DFT results

[r2SCAN+rVV10] a free-standing (100) film of 2 cation layers cut from body-centred tetragonal (P42/mnm) GaN, indexed on a 5.5 × 5.5 × 3.2 Å cell, bare (remark: not checked against measurements): effective coordination number in cation layer 1 (counted from the surface, mean of both faces) = 3.2
[r2SCAN+rVV10] wurtzite ZnO (11-20) slab model (space group P63mc, 5 cation layers, no substrate), unpassivated (remark: not checked against measurements): effective coordination number in cation layer 1 (counted from the surface, mean of both faces) = 3.0, effective coordination number in cation layer 2 (counted from the surface, mean of both faces) = 4.0, effective coordination number in cation layer 3 (counted from the surface, mean of both faces) = 4.0